harmonic transition-state theory on RPBE//rev-vdW-DF2 predicts that the reaction Ir(EtCp)(chd)* → Ir(cyclo[CH2CHCHCHCHCH])(EtCp)* + H* on Ir(211) precovered with 7.7 O per nm² (1.82 nm² cell, chd: 1,3-cyclohexadiene) (remark: a lower path may have been missed; may be too fast, as any rise to the separated fragments isn't counted) has a log10 of the reaction probability per collision from the gas (300 °C, if the layer doesn't block it) of -29.0.

HISS predicts that H at an interstitial site in amorphous Ga-Sn-Zn oxide (Ga:Sn:Zn = 1:2:4 at. ratio) (mean across sites) (remark: a learned potential made the glass; not checked against measurements) has a lowest single-hop barrier (charge +1, the proton moves to another O) of 0.81 eV and a lowest single-hop barrier (charge -1, H moves among the metals) of 0.99 eV.

r2SCAN predicts that the sulfur-tin pair (S_As–Sn_Ga) in cubic gallium arsenide (C3v-symmetric defect, net charge 0) (remark: the structure may be metastable in r2SCAN) has a mean distance from S to 3 Ga neighbours (for the defect's S, 64-site cell, one k-point) of 2.363 Å and a net spin moment of 0 μB.

r2SCAN+rVV10//rev-vdW-DF2 predicts that Si₂H₆_ads + F_ads → SiH₃SiH₂_ads + HF_ads on the Si-terminated C54-TiSi₂(111) surface pre-covered by 15.4 fluorine atoms per square nanometre (in-plane cell area 1.36 nm²) (remark: the same calculation in rev-vdW-DF2 missed its lab check on clean surfaces' barriers; the surface itself rearranges; the layer rearranges into a lower form than its reference; it may split as it lands; an adsorbed state may be short-lived; the layer has a lower arrangement that the search missed; may include a further rebuilding of the surface) has an activation barrier from the separately adsorbed reactants of 2.35 eV.

BEEF-vdW on rev-vdW-DF2 geometries gives an ordered monolayer of the aminosilane C11H19NSi (O-H* + R-SiMe2(NMe2) → O-SiMe2R* + HNMe2, R = benzyl) on 4H-SiC(0001), with one OH on each top Si atom (3.05 molecules per nm², 2 per cell) (remark: not checked against measurements; on the hexagonally stacked one of this polytype's two terraces) a reaction energy per molecule (from the uncoated surface and the gas, negative if favourable) of -0.17 eV.

r2SCAN on HSE06 geometries predicts that the nitrogen-yttrium pair (N_O–Y_Hf) in monoclinic hafnia (charge -1, spin 1/2, on the O site with 4 Hf at a mean 2.20 Å, about C1 symmetry, nucleus: O with 3 Hf at 2.13 to 2.19 Å and 1 Y at 2.24 Å, 2.73 Å from the atom with the most spin) (remark: this charge is never the stable one) has a quadrupole coupling eQVzz/h of ¹⁷O of 1.46 MHz and a net spin on the atom (in its Voronoi cell) of 0.023 electrons.

r2SCAN ΔSCF on HSE06 geometries predicts that an O atom (bonded to 1 H at 0.96 Å and 2 Al at 1.80 to 1.88 Å; bonded to the added H; 3.0 Å into the amorphous Al2O3 from the interface) at an O vacancy with added 2 H (charge +4; 2.4 Å into the amorphous Al2O3 from the interface) in a stack of amorphous Al2O3 on amorphous SiO2 (remark: atoms' shifts narrowly missed their lab check; one small model of the interface; includes a wider rearrangement of the stack; an unsure alignment; atoms move off their sites; the passivant doesn't stay bonded at the defect) has a core-level O 1s binding-energy shift (relative to the mean line inside the amorphous Al2O3 without the defect) of 3.75 eV.

dielectric-dependent range-separated hybrid r2SCAN gives free-standing 2H-MoTe₂ monolayer with Fe at the Te site (remark: such values missed their lab check) a transition level above valence band (+1/0) of 0.65 eV, a transition level below conduction band (+1/0) of 1.25 eV, a transition level relative to the vacuum level (+1/0) of -4.75 eV, a transition level above valence band (0/-1) of 1.30 eV, a transition level below conduction band (0/-1) of 0.60 eV and a transition level relative to the vacuum level (0/-1) of -4.09 eV.